Computed values

formula  symmetry  system  method  remark  result
O vacancy near the interface of HfO2/SiO2 on Si(001) (model 2)  -  2.8 Å into the amorphous SiO2 from interface 3, the second interface of SiO2 with HfO2, at a site bonded to 2 Si  TASK  one site in one model; one charge is only metastable; not converged with the cell's size; the same calculation in HSE06 missed its lab check  thermodynamic charge-state transition energy (+2/0) from the top of the silicon valence band -1.06 eV
the reactant complex of the gas-phase ligand exchange ScHBr2 + AlH3 → ScH2Br + AlH2Br  -  singlet  ωB97M-V//ωB97X-D3(BJ)  not checked against measurements  enthalpy change from the free reactants at 298 K -175.9 kJ mol⁻¹
bare WC(0001), ending in W  -  ordered monolayer of the carboxylic acid C9H18O2 (R-COOH → RCOO* + ½ H2, R = octyl), 4.55 molecules per nm², 1 per cell  rev-vdW-DF2  a carboxylate has bent over, and binds through its carbon too  number of gauche torsions along the tails, N_g 0 per cell; average number of bonds to the surface 5 per molecule; mean bond length between adsorbate O and surface W 2.02 Å; mean bond length between adsorbate C and surface W 2.49 Å
a-InGaZnO (In:Ga:Zn = 5:1:6)  -  O atom (bonded to 3 In and 1 Ga; 3.06 Å from the defect) at an O vacancy with one H 2.1 Å away (charge -1; as H on metal; the missing O was bonded to 2 In and 2 Zn; the metals nearest to the vacant site are In at 1.4 Å, Zn at 2.2 Å, Zn at 2.6 Å, Zn at 2.7 Å and In at 2.7 Å)  DFT (r2SCAN)  not checked against measurements; a learned potential made the glass; the structure isn't a minimum in HSE06; it may ionize in a larger cell; metals trap two of the electrons, and in HSE06 such forms are almost never as stable as charge +1; without the cell's charged background, about 0.2 eV higher per unit of positive charge; with the core hole its sign may differ  O 1s XPS binding energy shift (initial-state approximation) referenced to the mean of all O sites in the defect-free film 0.09 eV; initial-state O 1s core-level shift (CLS) from the same atom's binding energy in the pristine structure 0.01 eV
the gas-phase silylation BBr3 + SiH2Cl2 → BBr2SiHCl2 + HBr  -  -  r2SCAN-D4//ωB97X-D3(BJ)  not checked against measurements  enthalpy change from reactants to products at 298 K 74.7 kJ mol⁻¹
Ti  P6₃/mmc, #194  lithium diffusing by the vacancy mechanism, on Ti's site, paired with a vacancy of Ti  DFT (r2SCAN)  not checked against measurements; a structure wasn't relaxed in its final electronic state  activation energy for migration within the (001) plane 0.55 eV; upper bound on the 3D migration barrier 0.68 eV; energy of the highest solute–vacancy exchange transition state above the lowest-energy solute–vacancy pair 0.55 eV; solute–vacancy binding enthalpy at 0 K (positive when the pair is bound) 0.15 eV
dissociation of adsorbed CH₂CCHC into adsorbed CHCCHC and H on Rh(100)  -  -  harmonic transition-state theory on RPBE//rev-vdW-DF2  -  log10 of the rate constant of the forward reaction in s⁻¹ at 200 °C 10.9; log10 of the rate constant of the forward reaction in s⁻¹ at 300 °C 11.2; log10 of the rate constant of the forward reaction in s⁻¹ at 400 °C 11.5; log10(k_rev/s⁻¹) at 300 °C, per site at unit coverages 7.2
amorphous In-Ga mixed oxide with a molar In-to-Ga ratio of 1:1  -  O atom (bonded to 3 Ga; 3.10 Å from the defect) at interstitial H (charge +1; as a hydroxyl; nearest metals Ga at 2.3 Å, Ga at 2.5 Å, In at 2.7 Å, In at 2.8 Å and Ga at 3.3 Å)  DFT (r2SCAN)  not checked against measurements; a learned potential made the glass; includes a lasting rearrangement of the glass; without the cell's charged background, about 0.2 eV higher per unit of positive charge; with the core hole its sign may differ  O 1s XPS binding energy shift (initial-state approximation) referenced to the mean of all O sites in the defect-free film -0.09 eV; initial-state O 1s core-level shift (CLS) from the same atom's binding energy in the pristine structure 0.10 eV
Al₂Au  Fm3̄m, #225  isolated 0.35 nm thick (111) slab, 3 atomic layers, both faces Al-terminated and cut 0.87 Å above the next Au layer, 300 K, current along [10-1], by projection on atomic spheres  DFT (r2SCAN)  -  ballistic conductance projected onto layer 1 from the top (Al), normalised to the total 21.9 %; ballistic conductance projected onto layer 2 from the top (Au), normalised to the total 56.2 %
single gallium atom in place of N in the top plane of the TiN (100) surface  -  Ga relaxes off the site  BEEF-vdW on rescaled rev-vdW-DF2 geometries  the same calculation in rev-vdW-DF2 missed its lab check on pure metals; run without spin, though it may be magnetic  E_subst(Ga_N), chemical potentials μ_Ga = μ(GaH₃, gas) − 3/2 μ(H₂) and μ_N = μ(NH₃, gas) − 3/2 μ(H₂) 0.59 eV; impurity segregation energy, E(this site) − E(same site type 4.3 Å deep) -4.50 eV
gas-phase silylation WH2Cp2 + SiHCl3 → WH(SiCl3)Cp2 + H2  -  -  ωB97M-V//ωB97X-D3(BJ)  -  Eckart transmission coefficient for the highest-energy transition state at 100 °C 1.2; Eckart transmission coefficient for the highest-energy transition state at 200 °C 1.1; Eckart transmission coefficient for the highest-energy transition state at 300 °C 1.1; Eckart transmission coefficient for the highest-energy transition state at 400 °C 1
amorphous In-Ga mixed oxide with a molar In-to-Ga ratio of 1:5  -  O atom (bonded to 1 In and 2 Ga; 2.54 Å from the defect) at an O vacancy (charge 0; the missing O was bonded to 3 Ga; nearest metals Ga at 1.9 Å, Ga at 2.2 Å, Ga at 2.4 Å, Ga at 2.6 Å and Ga at 3.9 Å)  LAK on r2SCAN geometries  such values missed their lab check; a learned potential made the glass  electric quadrupole coupling constant C_Q of the O-17 nucleus 5.60 MHz
α-cristobalite SiO2(101) with 4.9 single silanols per nm²  -  reaction O-La(iPrCp)2* + O3 → O-La(iPrCp)(iPrCpO3)* (oxidant's insertion; following O-H* + La(iPrCp)3 → O-La(iPrCp)2* + iPrCpH; the grafted La is bonded to two O and two OH of the surface), 1.63 nm² cell  r2SCAN+rVV10  other bonds change too; the reference surface relaxed to a lower form  change in zero-point energy from the separated reactants to the product 0.19 eV
a-InGaZnO (In:Ga:Zn = 1:3:2)  -  O atom (bonded to 1 In and 2 Ga; 2.70 Å from the defect) at an O vacancy (charge 0; the missing O was bonded to 3 Ga; nearest metals Ga at 1.6 Å, Ga at 2.5 Å, Zn at 2.6 Å, Ga at 2.6 Å and Ga at 3.3 Å)  LAK on r2SCAN geometries  such values missed their lab check; a learned potential made the glass; the sign means little, as η is near 1  electric quadrupole coupling constant C_Q of the O-17 nucleus -3.25 MHz
C  Fd3̄m, #227  carbon interstitial adjacent to a substitutional aluminum atom, charge -2, spin 1/2, about Cs symmetry, nucleus: C with 4 C at 1.43 to 1.60 Å, 2.25 Å from the atom with the most spin, mean of 2 alike  DD-PBE0 on HSE06 geometries  -  carbon-13 contact hyperfine coupling 34.3 MHz; ¹³C anisotropic hyperfine parameter b (A∥ = a + 2b) 3.29 MHz; local spin population from Voronoi analysis 0.028 electrons
otherwise clean InN(101̄0) surface  -  reaction OH* → O* + H* (decomposition of an adsorbed fragment; the group's H moves to a surface N atom that is three or more bonds from its site, and its O atom bonds to a surface In atom that is two bonds from its site) at two bonded surface atoms (In-OH and N-H), 1.61 nm² cell  r2SCAN+rVV10  -  E_ZPE(TS) − E_ZPE(initial state) -0.09 eV; ZPE correction to the reaction energy 0.02 eV